First-principles data

When a lone Pt adatom at a square-microfaceted A step on Au(111) is calculated with transition-state theory on RPBE with r2SCAN+rVV10's prefactor (remark: the same calculation in r2SCAN+rVV10 missed its lab check on barriers), the per-path rate constant for interlayer hopping down the step at 25 °C is 1000 s⁻¹, the per-path rate constant for interlayer hopping down the step at 100 °C is 74000 s⁻¹, the per-path rate constant for interlayer hopping down the step at 250 °C is 9.9e+06 s⁻¹ and the per-path rate constant for interlayer hopping down the step at 400 °C is 1.5e+08 s⁻¹.
When the band of the bend of OH bonded to Si (mixed with the Si-O stretch of OH bonded to Si; 3 modes per cell) at the reacting site after the step O-HfCl3* + O → O-HfOCl2* + Cl (earlier: HfCl4 binds at O-H and loses Cl as HCl) on alpha-cristobalite SiO2 (101) surface carrying 4.9 × 10¹⁴ single silanols/cm² (cell area 1.6 nm²) is calculated with rev-vdW-DF2 (remark: not checked against measurements; the product may have lower forms), the IR band intensity per simulation cell (electric field along the surface normal) is 210 km/mol.
We ran r2SCAN+rVV10 on polar orthorhombic (Pca2_1) HfO2, Mg on 3.12% of cation sites, compensating O vacancies on 1.56% of O sites, uncompensated O vacancies on 3.12% of O sites (fully relaxed, single Hf31MgO61 SQS) (remark: not checked against measurements) and found that its arithmetic mean of the Voigt and Reuss bulk moduli is 215 GPa and its Hill average of the shear modulus, μH is 109 GPa.
When the reaction In(CH3)2* + H* → InCH3* + CH4(g) (elimination from an adsorbed fragment; the group's CH3 leaves with the other site's H) at two bonded surface atoms (Ga-H and N-In(CH3)2) on otherwise uncovered (10-10) surface of GaN (1.32 nm² surface cell) is calculated with r2SCAN+rVV10 (remark: the surface rearranged as it relaxed), the d(C–H) at the TS (bond formed) is 1.35 Å, the R(In-C) in the transition-state geometry, bond broken is 2.46 Å, the R(Ga-H) in the transition-state geometry, bond broken is 1.96 Å and the lower bound on ν‡ (imaginary mode, absolute value) is 1131 1/cm.
We ran r2SCAN + one-dimensional multiphonon theory with HSE06 coupling on the N-Se pair (NSi–SeSi) in diamond cubic Si (total spin moment of 0 μB in the +1 charge state and 1 μB in the 0 charge state) (remark: depends on the cell's size; other routes probably dominate; such values missed their lab check badly, and real capture can be far faster) and found that its direct MPE electron capture cross section at 300 K (initial charge +1) is 2.2e-14 cm².
We ran DD-PBE0 on HSE06 geometries on B on In's site next to interstitial H in zinc-blende InP [F-43m] (charge 0, spin 1/2, about C3v symmetry, nucleus: In with 4 P at 2.55 to 2.58 Å, 6.67 Å from the atom with the most spin, mean of 3 alike) (remark: this charge is never the stable one) and found that its net unpaired spin inside the atomic Voronoi polyhedron is 0.009 electrons.
When Ni solute at the fcc Cu Σ7 (321)[-111] STGB (on Cu sites, solute coverage 1.05 atoms/nm²) is calculated with r2SCAN (remark: the solute's site lies off the boundary plane), the nearest-neighbour Ni–Cu spacing (minimum) is 2.47 Å, the Q_Bader of solute Ni is -0.10 e and the Δδn (normal expansion, relative to clean GB) is -0.01 Å.
When the breaking of the Ge-O bond in a cluster model of GeO2, Ge(OGeH3)2(OH)-OGeH3, on reaction with HF2⁻ in the aqueous phase (explicit solvation by 3 further H2O, 1 mol dm⁻³ etchant, by an associative mechanism) is calculated with r2SCAN-D4/SMD//B3LYP-D4 (remark: this method missed its lab check), the ΔG(separated reactants → reactant complex) at 25 °C is 9.6 kJ mol⁻¹, the activation free energy from the separated reactants to the first transition state (Ge–F bond formation) at 25 °C is 32.6 kJ mol⁻¹, the free energy of intermediate 1 (adduct) at 25 °C with respect to the separated reactants is 4.8 kJ mol⁻¹, the Gibbs energy ΔG of the 2nd intermediate (addition complex) relative to the infinitely separated reactants at 25 °C is 5.8 kJ mol⁻¹ and the Gibbs free energy change from the separated reactants to the product complex at 25 °C is -10.9 kJ mol⁻¹.
We ran HSE06 on Mg on Hf's site next to Ta on Hf's site in monoclinic HfO2 [P21/c] (charge 0, spin 1/2, about C1 symmetry, nucleus: Mg with 6 O at 2.01 to 2.25 Å, part of the defect, 2.16 Å from the atom with the most spin) (remark: this charge is never the stable one; the isotropic part lacks core polarization) and found that its ²⁵Mg Fermi contact term a_iso is 2.04 MHz and its anisotropic ²⁵Mg hyperfine coupling constant b (A∥ = a + 2b) is -0.25 MHz.
We ran PBEsol on the band of the O-H stretch of hydrogen-bonded OH bonded to Ga and In (one mode per cell) at the reacting site after the step O-SiH2(NEt2)* + H2O → O-SiH2(OH)* + HNEt2 (earlier: SiH2(NEt2)2 binds at O-H and loses NEt2 as HNEt2) on amorphous InGaZnO4 with 6.9 OH per nm² (1.2 nm² cell) (remark: such values missed their lab check in r2SCAN+rVV10; one small patch, and a learned potential made the glass; the product may have lower forms) and found that its harmonic vibrational frequency is 2923 1/cm.
We ran ωB97M-V//ωB97X-D3(BJ) on the gas-phase dissociation MnEt(CO)5⁺ → MnEt(CO)4 + CO⁺ (remark: not checked against measurements; the double hybrid and the other functionals disagree) and found that its ΔE of dissociation at 0 K is 7.26 eV.
We ran HSE06 on a substitutional Mg impurity at the Zr site (MgZr) in m-ZrO2 (total spin moment of 1 μB in the +1 charge state and 0 μB in the 0 charge state) (remark: the same atoms are lower as another defect; from an extrapolated curve; such values missed their lab check) and found that its relaxation energy in charge state +1, from the equilibrium geometry of charge state 0 is 1.01 eV and its S (q = +1, from the q = 0 geometry) is 23.
When one Kr atom in GeSe2 in non-crystalline form (most favorable site in one cell, center to nearest glass atom 1.89 Å before insertion, shortest contact after insertion 3.53 Å for Kr–Se) is calculated with PBE0-D3(BJ) on r2SCAN+rVV10 geometries (remark: not checked against measurements; a learned potential made the glass; counted from a lower form of the glass), the incorporation energy relative to the isolated gas species (negative if bound) is -0.22 eV.
When a vacancy of Ge in alpha-quartz GeO2 [P3121] (net spin 0 μB at charge 0 and 1 μB at charge -1, in a metastable form at charge 0) is calculated with r2SCAN (remark: a lower electronic state was found; it has rearranged away from the named sites; one charge is never the lowest (negative U); one vibration describes it poorly; such barriers missed their lab check, and real ones can be far lower), the classical barrier for hole capture at charge state -1 (configuration-coordinate diagram) is 0.02 eV.
We ran HSE06 on Y on Sn's site in rutile SnO2 [P42/mnm] (charge +1, spin 1, about C2v symmetry, nucleus: Sn with 6 O at 1.99 to 2.16 Å, 2.16 Å from the atom with the most spin, mean of 2 alike) and found that its net unpaired spin inside the atomic Voronoi polyhedron is -0.007 electrons, its s-orbital spin population in the atom's PAW sphere is -0.003 electrons, its p contribution to the site's PAW-sphere spin magnetisation is -0.007 electrons, its d-projected spin magnetization within the atom's PAW sphere is -0.003 electrons and its f-projected spin magnetization within the atom's PAW sphere is 0.001 electrons.
We ran HSE06 ΔSCF on r2SCAN+rVV10 geometries on a surface Al atom (bonded to 5 O, and to N of the adsorbate; 0.2 Å below the adsorbate-free surface's top heavy atom) beside intact adsorbed pyridine on bare α-Al2O3(1-102) (coverage 0.82 per nm²) and found that its Al 2p3/2 chemical shift referenced to the substrate's own Al 2p3/2 line is -0.06 eV.
When an In atom (bonded to 6 O at 2.11 to 2.43 Å) in amorphous InZnO_x (In/Zn = 2/1) (quenched sample no. 4, free of defects) is calculated with r2SCAN (remark: such values missed their lab check, which had only other elements; a learned potential made the glass), the ¹¹⁵In quadrupolar coupling constant C_Q is 213 MHz and the quadrupolar asymmetry parameter ηQ is 0.56.
We ran rev-vdW-DF2 with HSE06 band edges on a substitutional Cu impurity at the Zn site (CuZn) in MgZnSe2 [P-4m2] (ordered alloy, chemical potentials referenced to the elemental phases) (remark: not checked against measurements) and found that its formation energy (EF = Eg/2) is 1.57 eV and its favoured charge state with the Fermi energy at the middle of the band gap is -1 e.
When an O atom (bonded to 3 In and 1 Ga at 1.89 to 2.28 Å) in amorphous InGaO_x (In/Ga = 3/1) (quenched sample no. 6, free of defects) is calculated with r2SCAN (remark: such values missed their lab check; a learned potential made the glass), the electric quadrupole coupling constant C_Q of the O-17 nucleus is 1.59 MHz and the quadrupolar asymmetry parameter ηQ is 0.29.
When an In vacancy near the interface of Al2O3 on cation-terminated In0.5Ga0.5As(001) (6.4 Å into the In0.5Ga0.5As from interface 2, the lower cation-terminated (001) face of In0.5Ga0.5As against Al2O3, at a site bonded to 4 As) is calculated with r2SCAN (remark: one site in one model; one charge is only metastable; the defect moves or rebonds away from this site; the same calculation in HSE06 missed its lab check), the Fermi level position above the In0.5Ga0.5As VBM where the stable charge state changes between +3 and +2 is 0.38 eV, the Fermi level position above the In0.5Ga0.5As VBM where the stable charge state changes between +3 and +1 is -0.05 eV, the Fermi level position above the In0.5Ga0.5As VBM where the stable charge state changes between +2 and +1 is -0.48 eV and the Fermi level position above the In0.5Ga0.5As VBM where the stable charge state changes between +1 and 0 is 0.43 eV.
When cubic BN (F-43m) with Zn/(Zn+B) = 3.12% (2.7×10²¹ cm⁻³) (regularly spaced neutral dopants, constrained to the pristine r2SCAN cell, no SO coupling) is calculated with TASK on r2SCAN geometries (remark: not checked against measurements; its carriers are neither clearly free nor bound; the valence band edge is ill-defined), the doping-induced energy shift of the lowest VBM sublevel, minority spin is -0.621 eV, the spectral weight of the lowest minority-spin level formed by the splitting of the top of the valence band is 38 %, the doping-induced shift of the second-lowest level of the split valence band edge (minority spin) is 0.507 eV and the minority-spin spectral weight of the second-lowest VBM sublevel is 57 %.
When Zn at an Ru site in a-Ru46W28N26 (unweighted average over sites) is calculated with PBEsol on r2SCAN geometries (remark: not checked against measurements; a learned potential made the glass; only 2 sites gave a value), the substitutional defect formation energy (bulk Zn and bulk Ru reservoirs) is 0.13 eV.
When Zn on In's site with added H near the interface of amorphous Al2O3 on bixbyite In2O3(001) (3.9 Å into the bixbyite In2O3 from interface 1) is calculated with HSE06 (remark: one site in one model; its depth differs with its charge; not checked against measurements), the binding energy (positive if bound) relative to interstitial H 7.3 Å into the bixbyite In2O3 (Fermi level at mid-gap of bixbyite In2O3) is 0.74 eV and the binding energy (positive if bound) relative to interstitial H 7.3 Å into the bixbyite In2O3 (Fermi level at the CBM of bixbyite In2O3) is 0.74 eV.
We ran r2SCAN on Ge at the Cu(111)/TaN(0001) coincidence interface with Ta-terminated WC-type TaN (solute replacing the most compressed Cu atom, one per 0.66 nm², 4:3 surface-cell coincidence, 30° rotation, strain on TaN -0.6% and -0.6%) (remark: not checked against measurements; an idealized interface, with no sites tried inside the TaN) and found that its impurity segregation energy with respect to the substitutional position in bulk Cu (negative = attractive) is -0.05 eV.